reaction of adsorbed NH with adsorbed O to form adsorbed OH and adsorbed N on molybdenum (321); rev-vdW-DF2; N-H bond length in the transition state (breaking bond) 1.37 Å; H-O bond length in the transition state (forming bond) 1.20 Å; magnitude of the TS imaginary frequency with the slab atoms held fixed 1369 cm⁻¹; q$_{ads}$(TS), net Bader charge -1.85 e; change in forward activation energy on including zero-point energy -0.12 eV
gaseous ZrBr, name: zirconium monobromide; ωB97X-D3(BJ) (remark: a ground state's spin is unsure); Zr partial atomic charge (Hirshfeld) 0.26 e; Br partial atomic charge (Hirshfeld) -0.26 e; unpaired spin population on zirconium from Hirshfeld analysis 2.93; unpaired spin population on bromine from Hirshfeld analysis 0.07
aqueous species PbF(H$_2$O)$_3$⁺, distorted seesaw, singlet; ωB97M-V/SMD//B3LYP-D4 with no outer waters; Pb partial atomic charge (IAO) 1.39 e; q$_{IAO}$(F ligand) -0.74 e; average intrinsic atomic orbital (IAO) charge per coordinated water molecule 0.12 e; intrinsic atomic orbital (IAO) charge of the most positive hydrogen 0.429 e
bare monoclinic-phase HfO$_2$ (-111) substrate, O atom (in ClMoO2; bonded to Mo, and to Hf of the surface; O-Mo 1.76 Å, O-surface Hf 2.29 Å) of the adsorbed product of the step MoO2Cl2 → MoO2Cl* + Cl*, adsorbed at an areal density of 0.76/nm²; PBEsol ΔSCF on r2SCAN+rVV10 geometries (remark: its lab check passed, but had no case like this; the product may have lower forms); O 1s core-electron binding energy (CEBE) from the adsorbate-free substrate's vacuum level on a scale anchored to one measured line 536.59 eV; binding energy offset of the oxygen 1s photoemission peak from the substrate's own peak 0.94 eV
gas-phase reaction BBr3(NMe3) → BBr3 + NMe3; CCSD(T)//PBE0-D3(BJ); bond dissociation enthalpy at 298 K 148.0 kJ/mol
hexagonal GaN, Ge replacing N (GeN), charge +1, spin 1, about C3v symmetry, nucleus: Ge with 4 Ga at 2.26 to 2.35 Å, part of the defect and with the most spin; DFT-HSE06 (remark: the isotropic part lacks core polarization); smallest-magnitude principal value of the ⁷³Ge hyperfine tensor 0.01 MHz; intermediate-magnitude principal value of the ⁷³Ge hyperfine tensor 0.01 MHz; ⁷³Ge principal hyperfine coupling constant (largest in magnitude) 42.7 MHz
gas-phase dissociative electron attachment e⁻ + BMeI2 → BMeI⁻ + I; r2SCAN-D4//ωB97X-D3(BJ) (remark: not checked against measurements); thermochemical threshold E$_{th}$(0 K) 2.61 eV
a-InGaZnO (In:Ga:Zn = 2:1:1), In atom (bonded to 6 O; 3.95 Å from the defect) at an O vacancy holding two H (charge +2; as one H on metal and a hydroxyl; the missing O was bonded to 2 Ga and 1 Zn; nearest metals Ga at 1.8 Å, Ga at 1.9 Å, Zn at 2.1 Å, Ga at 2.5 Å and Ga at 3.7 Å); DFT-r2SCAN (remark: not checked against measurements; a learned potential made the glass; without the cell's charged background, about 0.2 eV higher per unit of positive charge; with the core hole its sign may differ); In 1s XPS binding energy shift (initial-state approximation) referenced to the mean of all In sites in the defect-free film 0.04 eV; In 1s BE shift (initial state only, same atom, defective minus pristine) 0.31 eV
cubic BP, Sb replacing B (SbB), charge state +1, 1 unpaired electron, free-carrier scattering neglected, defect concentration 1 × 10²⁰ cm⁻³; PBEsol (partly with r2SCAN force constants) + T-matrix and Boltzmann transport (remark: the same calculation in r2SCAN missed its lab check on dopants that give free carriers; leaves out scattering by the defect's spin or reorientation; from a small supercell, whose images affect the defect strongly); average phonon-defect scattering rate at 1.5 THz due to the mass difference only 0.61 ns⁻¹; average phonon-defect scattering rate at 2 THz due to the mass difference only 2.4 ns⁻¹; average phonon-defect scattering rate at 3 THz due to the mass difference only 28 ns⁻¹; average phonon-defect scattering rate at 4 THz due to the mass difference only 400 ns⁻¹; average phonon-defect scattering rate at 6 THz due to the mass difference only 94 ns⁻¹; average phonon-defect scattering rate at 8 THz due to the mass difference only 70 ns⁻¹
4H-SiC, complex formed by B replacing Si and H at an interstitial site ($\mathrm{B_{Si}}$–$\mathrm{H_{i}}$), 4H polytype, charge -1, spin 1/2, on the hexagonal site of Si, about C3v symmetry, nucleus: B with 3 C at 1.66 to 1.67 Å and 1 H at 1.71 Å, part of the defect and with the most spin; DFT-HSE06 (remark: in a test radical the isotropic part was over 25% off the all-electron value); smallest-magnitude ¹¹B A-tensor principal component 26.8 MHz; ¹¹B principal hyperfine component A$_2$ (intermediate in magnitude) 26.8 MHz; largest-magnitude principal value of the ¹¹B hyperfine tensor 99.4 MHz; core contribution to A$_{iso}$(¹¹B) -33.4 MHz
amorphous In-Zn-O with In:Zn = 1:2, O atom (bonded to 1 In and 3 Zn at 1.88 to 2.08 Å), pristine, quenched model 2; LAK on r2SCAN geometries (remark: such values missed their lab check; a learned potential made the glass); ¹⁷O NMR quadrupolar coupling parameter C_Q -3.21 MHz
additional O atom in a-Ta$_4$N$_5$, strongest binding site in one cell, Ta neighbor distances 1.97/2.15/2.20 Å; DFT-r2SCAN (remark: a most stable site has a host atom moved to another place, and a lower one may have been missed; a learned potential made the glass); lowest of the three normal-mode frequencies of oxygen in a rigid host 334 cm⁻¹; second-highest of the three vibrational frequencies of O in the frozen host 438 cm⁻¹; highest of the three O vibrational frequencies with host atoms fixed 566 cm⁻¹